crystal  space group  case  method  remark  result
rhombohedral Sn5SSe3Te  #160  +1.5% axial strain in the [0001] direction  DFT-PBEsol  -  lowest optical phonon at the zone centre (negative if imaginary) 24.86 cm⁻¹
tetragonal LiBiW2O8  #82  -  DFT-PBEsol  -  lowest optical phonon at the zone centre (negative if imaginary) -94.35 cm⁻¹; mean electronic relative permittivity 5.070; long-wavelength refractive index (mean over directions) 2.252; birefringence (extraordinary less ordinary index) -0.065
tetragonal LaAg2Al2  #139  +3% axial strain in the [110] direction  DFT (r2SCAN)  -  lowest optical phonon at the zone centre (negative if imaginary) 51.24 cm⁻¹
Ga5AlN5As  P3m1  -  DFT-PBEsol  -  lowest optical phonon at the zone centre (negative if imaginary) 48.78 cm⁻¹
hcp cadmium metal  -  -  DFT (LDA)  doubtful: it relaxed to a cell whose proportions differ from the given one's by over 8%  lowest optical phonon at the zone centre (negative if imaginary) 43.33 cm⁻¹
tetragonal Be2SnSiP4  #82  -  MACE-MPA-0 (machine-learned potential)  -  lowest optical phonon at the zone centre (negative if imaginary) 131.1 cm⁻¹
trigonal Ga3NAs2  #156  ε_biax = +1.2% in the (10-10) plane  DFT-PBEsol  -  lowest optical phonon at the zone centre (negative if imaginary) 54.29 cm⁻¹
CsKLi2ZrTe4  P2  on the lattice of CsKLi2ZrSe4  DFT-PBEsol  -  lowest optical phonon at the zone centre (negative if imaginary) 38.17 cm⁻¹